{"formula": "wurtzite AlN", "sg": "P63mc", "case": "vacancy of N, charge +2, spin 1/2, about C3v symmetry, nucleus: N with 4 Al at 1.84 to 1.91 Å, 1.84 Å from the atom with the most spin, mean of 3 alike", "xc": "DD-PBE0 on HSE06 geometries", "¹⁴N isotropic hyperfine coupling constant [MHz]": 5.20, "axial part b of the ¹⁴N hyperfine interaction (A∥ = a_iso + 2b) [MHz]": 1.69, "¹⁴N NQCC [MHz]": 0.46, "spin-up minus spin-down electron count in the atom's Voronoi cell [electrons]": 0.031}
{"formula": "β-Si₃N₄", "case": "interstitial oxygen atom, charge +1, spin 1/2, about C1 symmetry, nucleus: N with 3 Si at 1.71 to 1.75 Å, 2.7 Å from the atom with the most spin", "xc": "r²SCAN on HSE06 geometries", "remark": "in a test radical the isotropic part was over 25% off the all-electron value", "¹⁴N isotropic hyperfine coupling constant [MHz]": 6.28, "axial part b of the ¹⁴N hyperfine interaction (A∥ = a_iso + 2b) [MHz]": 2.52}
{"formula": "monoclinic HfO₂", "sg": "P2₁/c, No. 14", "case": "complex of an interstitial nitrogen atom and a fluorine-on-oxygen substitution, charge +1, spin 1/2, on the O site with 3 Hf at a mean 2.08 Å, about C1 symmetry, nucleus: N with 1 O at 1.39 Å and 4 Hf at 2.20 to 2.92 Å, part of the defect and with the most spin", "xc": "r²SCAN on HSE06 geometries", "remark": "this charge is never the stable one; in a test radical the isotropic part was over 25% off the all-electron value", "¹⁴N isotropic hyperfine coupling constant [MHz]": 48.5, "axial part b of the ¹⁴N hyperfine interaction (A∥ = a_iso + 2b) [MHz]": 39.1}
{"formula": "h-BN", "sg": "P63/mmc", "case": "vacancy of B, at the measured lattice, charge -2, spin 1/2, about Cs symmetry, nucleus: N with 3 B at 1.44 to 1.49 Å, 2.47 Å from the atom with the most spin, mean of 2 alike", "xc": "PBEsol on HSE06 geometries", "¹⁴N isotropic hyperfine coupling constant [MHz]": 8.65, "axial part b of the ¹⁴N hyperfine interaction (A∥ = a_iso + 2b) [MHz]": 1.40, "¹⁴N NQCC [MHz]": 0.05, "spin-up minus spin-down electron count in the atom's Voronoi cell [electrons]": 0.023}
{"formula": "4H-SiC", "case": "complex of a nitrogen-on-carbon substitution and a fluorine-on-carbon substitution, 4H polytype, charge -1, spin 1/2, on the hexagonal site of C and the quasi-cubic site of C, about C1 symmetry, nucleus: N with 3 Si at 1.73 to 1.80 Å, part of the defect, 3.96 Å from the atom with the most spin", "xc": "DD-PBE0 on HSE06 geometries", "¹⁴N isotropic hyperfine coupling constant [MHz]": 0.00, "axial part b of the ¹⁴N hyperfine interaction (A∥ = a_iso + 2b) [MHz]": 0.10, "¹⁴N NQCC [MHz]": -3.07, "spin-up minus spin-down electron count in the atom's Voronoi cell [electrons]": 0.001}
{"formula": "hexagonal GaN", "case": "complex of an interstitial hydrogen atom and a gallium vacancy defect, charge +1, spin 3/2, about Cs symmetry, nucleus: N with 3 Ga at 1.94 to 1.95 Å, with the most spin, mean of 3 alike", "xc": "r²SCAN on HSE06 geometries", "remark": "a state with opposed spins is lower; the ground state is unsure; in a test radical the isotropic part was over 25% off the all-electron value", "¹⁴N isotropic hyperfine coupling constant [MHz]": 19.1, "axial part b of the ¹⁴N hyperfine interaction (A∥ = a_iso + 2b) [MHz]": 12.5}
{"formula": "Si2N2O", "sg": "Cmc21", "case": "vacancy of O, charge -1, spin 1/2, about C1 symmetry, nucleus: N with 3 Si at 1.71 to 1.83 Å, 3.52 Å from the atom with the most spin", "xc": "PBEsol on HSE06 geometries", "¹⁴N isotropic hyperfine coupling constant [MHz]": 31.1, "axial part b of the ¹⁴N hyperfine interaction (A∥ = a_iso + 2b) [MHz]": 1.25, "¹⁴N NQCC [MHz]": -2.11, "spin-up minus spin-down electron count in the atom's Voronoi cell [electrons]": 0.043}
{"formula": "α-quartz SiO₂", "sg": "P3₂21, No. 154", "case": "complex of a nitrogen-on-oxygen substitution and an aluminum-on-silicon substitution, charge 0, spin 1, about C1 symmetry, nucleus: N with 1 Si at 1.77 Å and 1 Al at 1.93 Å, part of the defect and with the most spin", "xc": "HSE06 hybrid DFT", "¹⁴N isotropic hyperfine coupling constant [MHz]": 22.2, "axial part b of the ¹⁴N hyperfine interaction (A∥ = a_iso + 2b) [MHz]": -22.0, "¹⁴N NQCC [MHz]": -5.31, "EFG asymmetry (Vxx − Vyy)/Vzz": 0.01, "spin-up minus spin-down electron count in the atom's Voronoi cell [electrons]": 1.801, "integrated s spin density inside the atomic PAW sphere [electrons]": 0.039}
{"formula": "alpha-Al2O3", "sg": "R-3c", "case": "N on O's site next to a vacancy of Al, charge -1, spin 1/2, about C1 symmetry, nucleus: N with 1 O at 1.42 Å and 2 Al at 2.00 to 2.01 Å, part of the defect and with the most spin", "xc": "DD-PBE0 on HSE06 geometries", "¹⁴N isotropic hyperfine coupling constant [MHz]": 49.1, "axial part b of the ¹⁴N hyperfine interaction (A∥ = a_iso + 2b) [MHz]": 44.2, "¹⁴N NQCC [MHz]": -7.51, "spin-up minus spin-down electron count in the atom's Voronoi cell [electrons]": 0.849}